## vacuum-separated Hf0.5Zr0.5O2 (011) slab containing 8 cation planes and constructed from the non-centrosymmetric orthorhombic structure (space group Pca2_1), P along c, Hf and Zr ordered on alternate planes, 1 NH substituted for as many O per 37 Å² on each face
LDA on r²SCAN+rVV10 geometries results
remark: not checked against measurements; it may have no barrier to the lower form; sensitive to the arrangement of H; only metastable
vacuum level (VL) offset of the +P face with respect to the −P face: -1.04 eV

## vacuum-separated HfO2 (111) slab containing 3 cation planes and constructed from the non-centrosymmetric orthorhombic structure (space group Pca2_1), polar along c, each face carrying 4 × 2 F in place of 4 O per 45 Å²
r²SCAN+rVV10 results
remark: not checked against measurements; it may have no barrier to the lower form; only metastable
vacuum level (VL) offset of the +P face with respect to the −P face: -0.64 eV
IP − IP_bare (each from the bulk valence band edge and averaged over both faces): 2.27 eV